Simulation summary

1. 1T-PtS2 monolayer, free-standing, with adjacent upper-face and lower-face S vacancies at minimum separation and one Ru atom: rev-vdW-DF2 on r2SCAN+rVV10 geometries (remark: not checked against measurements; the empty opening is metastable; a trap on the path costs more to leave; assumes that the spin changes freely; leaving the opening costs more) energy barrier for passing through the monolayer from the landing site 0.84 eV
2. beta-molybdenum digermanide [I4/mmm]: GGA-PBEsol a-axis lattice constant 3.297 Å, lattice parameter c 8.190 Å; vs lab value: a = 3.313, c = 8.195 Å (β, X-ray diffraction)
3. an extra Ni atom in organosilicate glass (SiCOH) with two methyl groups to three Si, charge 0, mean over cells' lowest sites: r2SCAN+rVV10 on r2SCAN geometries (remark: not checked against measurements; the glass is a bond-switching model) heat of solution relative to bulk Ni 2.86 eV, incorporation energy relative to an isolated Ni atom -1.99 eV
4. gaseous Si(NsBu2), name: (di-sec-butylamido)silicon: B2GP-PLYP-D3(BJ)//ωB97X-D3(BJ) (remark: not checked against measurements; a ground state's spin is unsure) EA_ad 0.15 eV, VDE of the anion 0.24 eV
5. amorphous InGaZnO4 of low density (5.24 g/cm³), In atom (bonded to 5 O; 3.77 Å from the defect) at an O vacancy holding one H (charge +1; as H on metal; the missing O was bonded to 1 In, 1 Ga and 1 Zn; nearest metals Ga at 1.6 Å, Zn at 2.1 Å, In at 2.5 Å, Zn at 3.0 Å and In at 3.6 Å): HSE06 on r2SCAN geometries (remark: such values missed their lab check, which had only other elements; a learned potential made the glass) ¹¹⁵In nuclear quadrupole coupling constant (C_Q) 212 MHz
6. interstitial H in amorphous In-Ga-Zn oxide (In:Ga:Zn = 2:1:2), 161-atom sample no. 7, Fermi level at the conduction band minimum, against ½H2: HSE06 (relaxed in HSE06) (remark: a learned potential made the glass; the activation energy is too high, to judge by measurements) formation plus migration energy for long-range diffusion, from the lowest-energy site, charge state +1 0.08 eV
7. low quartz (silica), chromium-for-silicon substitution, M_tot = 2 μ_B at q = 0, M_tot = 3 μ_B at q = -1: HSE06 + one-dimensional multiphonon theory (remark: from an extrapolated curve; other routes probably dominate; depends on where the coupling is taken; such values missed their lab check badly, and real capture can be far faster) direct non-radiative multiphonon capture cross-section for electrons at 300 K, defect initially in charge state 0 6.1e-23 cm², direct non-radiative multiphonon capture cross-section for electrons at 150 K, defect initially in charge state 0 1.7e-23 cm², direct non-radiative multiphonon capture cross-section for electrons at 450 K, defect initially in charge state 0 2.1e-22 cm², nonradiative electron capture coefficient at 300 K, direct multiphonon emission, for a center initially in charge state 0 1e-15 cm³/s, thermal activation energy of σ_n near 300 K, electron capture at q = 0 0.07 eV
8. gaseous InH3(NH3)⁺, doublet, in loosely held pieces, cation of: amminetrihydridoindium: ωB97X-D3(BJ) In Hirshfeld charge 0.47 e, Hirshfeld spin population on the In atom 0.73
9. zincblende ZnO with 58.3% Mg cation substitution, fully relaxed, single Mg28Zn20O48 SQS: HSE06 on r2SCAN+rVV10 geometries (remark: this method missed its lab check) calculated band gap (counting any defect levels) 3.8 eV
10. hydroxylated wurtzite ZnO(0001), with 5.6 bridging OH per nm², Zn atom (in C2H5O3Zn; bonded to O, and to 2 O of the surface) of the adsorbed product of the step O-ZnEt* + O3 → O-Zn(OOOEt)* (earlier: ZnEt2 binds at O-H and loses Et as C2H6), coverage 0.92 per nm²: HSE06 ΔSCF on r2SCAN+rVV10 geometries (remark: its lab check passed, but had no case like this; the slab has an unscreened polarization field; the slab's own field lowers the top's lines by roughly 0.2 eV against the substrate's; the product may have lower forms) ΔE_B(Zn 2p3/2) relative to the substrate line 1.04 eV
11. bixbyite indium oxide [Ia-3], mercury-for-indium substitution, lowest-energy configuration for each charge state: HSE06 hybrid DFT (remark: the supercell may bias an open shell's anisotropy; not checked against measurements) algebraically smallest eigenvalue of P_ij, the elastic dipole tensor, in the 0 charge state (positive if the crystal expands) 2.5 eV, intermediate eigenvalue of the elastic dipole tensor in charge state 0 (positive for lattice expansion) 5.4 eV, largest eigenvalue of the defect force-dipole tensor at charge 0 (positive when the defect expands the lattice) 6.5 eV
12. the aqueous cleavage of the Si-Si bond of SiH2(OH)-Si(GeH3)3 (a cluster model of SiGe) by water, 3 further explicit waters, in pure water, direct path with no adduct: PBE0-D3(BJ)/SMD//B3LYP-D4 (remark: this method missed its lab check; in ωB97M-V/SMD it lies below a neighboring minimum, so is no barrier from that side) Gibbs free energy of the second transition state (H transfer) relative to the separated reactants at 25 °C 53.6 kJ/mol